Computed values

r2SCAN-L run on TiVCrMn intermetallic (F-43m) finished: density of states within about 0.2 eV of the Fermi level = 1.144 states/eV per atom, mean Fermi velocity = 3.680 10⁵ m/s
PBEsol run on FePdP (iron palladium phosphide) (P4/nmm), Sb_P defect, 1 in 8 finished: lattice constant a = 3.618 Å, lattice constant c = 5.865 Å, mean distance from the doped site to its 5 nearest neighbours = 2.452 Å, change in volume per atom = 3.736 %
PBEsol+DMFT run on Co3Ni2Cu2 intermetallic (R3m), Al_Co defect (next to 9 Co and 3 Ni), 16.7% Al finished: largest lasting moment of a d shell in the paramagnet = 1.045 μB, largest instantaneous moment of a d shell = 1.680 μB
PBEsol run on CrFeRh14 intermetallic (P4/mmm), Pt_Rh defect (site 2 of 5), 1 in 28 finished: substitution energy = -0.22 eV
r2SCAN run on Nb2Te3 (niobium telluride) (P21/m) finished: lattice constant a = 7.178 Å, lattice constant b = 3.684 Å, lattice constant c = 9.934 Å, density = 7.472 g/cm³, mean distance to the nearest neighbour = 2.762 Å, β of the conventional cell = 105.8 °
PBEsol run on RbNaCuAs (rubidium sodium copper arsenide) (P21/m), Cu_As⁰ defect, 32-atom cell (remark: doubtful) finished: theoretical widest gap near the Fermi level = 0.205 eV
r2SCAN run on BaB2HfO6 (R-3), Bi substituting for Hf, 1 in 4 finished: lattice constant a = 5.165 Å, lattice constant c = 17.28 Å, mean distance from the doped site to its 6 nearest neighbours = 2.219 Å, change in volume per atom = 2.870 %
r2SCAN run on Zr3Co8Zn intermetallic (Cm), Co_Zr⁰ defect (next to 12 Co and 4 Zr), 36-atom cell finished: mean outward shift of the defect site's first shell of neighbours = -0.060 Å, largest shift of a host atom = 0.242 Å
r2SCAN run on Ti2RuZn intermetallic (P4/mmm), Ni_Zn defect, 1 in 8 finished: density of states within about 0.4 eV of the Fermi level = 0.577 states/eV per atom
MACE-MPA-0 (machine-learned potential) run on Ni7GaP2 (nickel gallium phosphide) (I4/mmm), V_Ni⁰ defect (12-fold site), 50-atom cell, from the pure elements finished: defect formation energy = 0.96 eV
HSE06 run on Sc4Pd2NiZn intermetallic (R-3m), Ag_Zn defect, 1 in 4 finished: density of states within about 0.4 eV of the Fermi level = 0.543 states/eV per atom
rev-vdW-DF2 run on ZnAl intermetallic (P4/mmm), (110) surface, 6.0 Å film finished: work function = 4.45 eV
vdW-DF3-opt2 run on Rh (rhodium) finished: density of states within about 0.4 eV of the Fermi level = 1.408 states/eV per atom
HSE06 run on Be2CdHgTe4 (beryllium cadmium mercury telluride) (I-4), V_Hg⁰ defect, 40-atom cell (remark: doubtful: the k-mesh, or the interpolation on it, may be too coarse) finished: theoretical widest gap near the Fermi level = 1.937 eV
GFN1-xTB (tight binding) run on Si2Ge3C3 (Cm) finished: volume = 14.6 Å³ per atom
HSE12s run on Co2Ni2Cu intermetallic, (10-10)-oriented film, about 8 Å thick (on the ordered crystal's own axes), with Ir for the outermost Ni finished: net moment = 1.16 μB per atom